First-principles data

With HSE06 hybrid DFT, we obtain for the (101) surface of Cr8 Rh1 (space group I4/mmm, no. 139) (slab thickness = 8.1 Å) a work function of 3.80 eV. With DFT-LDA, we obtain for the (100) surface of Rh3Al (space group I4/mmm) (5.7 Å film) (remark: doubtful: it includes the strain energy of another functional's geometry) a surface energy of 2.84 J/m². With r2SCAN meta-GGA, we obtain for Al1 Ir1 Mn2 (space group F-43m, no. 216) a density of states within about 0.4 eV of the Fermi level of 0.309 states/eV per atom and a largest spin moment on one atom of 4.010 μB. Calculations on the (10-10) surface of D019 Ti3In (slab thickness = 15.2 Å) with r2SCAN meta-GGA yield a mean distance to the nearest neighbour of 2.900 Å, a distance between the film's outermost nuclei of 13.74 Å and a shortest distance between two atoms of 2.835 Å. Calculations on a Si atom occupying a Ga lattice site (site 3 of 3) in Cu3 Ga4 Pd1 Y2 (space group C222, no. 21) (substitution level 1/12) with HSE06 hybrid DFT yield a density of states within about 0.4 eV of the Fermi level of 0.398 states/eV per atom. With PBE0, we obtain for an In atom occupying a Cd lattice site in Cd1 Sn1 Te4 Zn2 (space group I-4, no. 82) (substitution level 1/4) (remark: doubtful) a net spin moment of the cell of 1 μB. With HSE06 hybrid DFT, we obtain for Cs4 O4 Rh1 (space group C2/m, no. 12) a mean distance from Cs to its 4 nearest neighbours of 2.987 Å. Calculations on a Tl atom occupying a Pb lattice site (3-fold site) in minium (red lead) (substitution level 1/12) with DFT (PBEsol) yield a net spin moment of the cell of 0.993 μB and a largest spin moment on one atom of 0.127 μB. With HSE06 hybrid DFT, we obtain for Rb2Cd2OSeS (space group P-1) a formation energy of -1.07 eV per atom. With rVV10, we obtain for Nb2 Pd1 S4 Se2 (space group C2/m, no. 12) a lowest optical phonon at the zone centre (negative if imaginary) of 73.03 cm⁻¹. With N12, we obtain for the (001) surface of Au8 Rh1 (space group I4/mmm, no. 139) (slab thickness = 8.1 Å) a work function of 4.92 eV. Calculations on S4 Se6 Sn3 Ti2 (space group Cm, no. 8) with rev-vdW-DF2 (remark: doubtful: the gap is so narrow that the bands may be inverted) yield a hole mass (harmonic mean over directions) of 0.355 m_e. Calculations on As1 Ga1 In1 N1 (space group Pmc2_1, no. 26) with N12 (remark: doubtful: it includes the strain energy of another functional's geometry) yield a formation energy of -0.06 eV per atom. Calculations on Ge substituting for N in MgMoN2 (space group P63/mmc) (1 in 16) with r2SCAN meta-GGA yield a lattice constant a of 2.957 Å, a lattice constant c of 10.76 Å, a mean distance from the doped site to its 6 nearest neighbours of 2.342 Å and a change in volume per atom of 5.548 %. Calculations on an Ag atom occupying a Ti lattice site in Pd3 Ti2 (space group C2/m, no. 12) (substitution level 1/12) with r2SCAN meta-GGA yield a density of states within about 0.4 eV of the Fermi level of 0.697 states/eV per atom. With DFT (PBEsol), we obtain for the (110) surface of InGaP2 (space group Pmc21) (10.3 Å film) a calculated smallest direct gap of 1.297 eV. As measured, bulk Ga0.5In0.5P (alloy, F-43m) has a band gap of 1.98 eV. With HSE06 hybrid DFT, we obtain for the (100) surface of Ag1 In2 Na1 Te4 (space group I-42m, no. 121) (slab thickness = 9.6 Å) an ionization potential of 5.28 eV. With r2SCAN meta-GGA, we obtain for neutral Mg on the Al site in Al1 Mg3 Pt2 Y3 (space group P31m, no. 157) (54-site supercell, all Δμ = 0 relative to the elemental phases) a formation energy of 0.80 eV. Calculations on the (001) surface of Nb4 S2 Se2 Ta1 (space group C2/m, no. 12) (slab thickness = 13.9 Å) with HSE06 hybrid DFT yield a work function of 4.16 eV. Calculations on the (010) surface of Ag1 Cd1 Ga1 Te3 (space group Cm, no. 8) (slab thickness = 4.4 Å) with WC (remark: doubtful: it includes the strain energy of another functional's geometry) yield a surface energy of 0.27 J/m². With v2-sregTM, we obtain for As4 La2 Ni1 Rh3 (space group P-4m2, no. 115) a density of states within about 0.4 eV of the Fermi level of 0.639 states/eV per atom. Calculations on the (0001) surface of Zr3NO (space group R-3) (20.8 Å film) with WC yield a density of states within about 0.2 eV of the Fermi level of 0.557 states/eV per atom. Calculations on a Se atom occupying an O lattice site (site 3 of 3) in β-lutetium pyrosilicate (substitution level 1/28) with SevenNet-l3i5+D3(BJ) (machine-learned potential) yield a substitution energy of 5.29 eV. With optB86b-vdW, we obtain for the (0001) surface of Au12 In6 Pd1 (space group R-3, no. 148) (slab thickness = 8.0 Å) (remark: doubtful: it includes the strain energy of another functional's geometry) a surface energy of 0.73 J/m².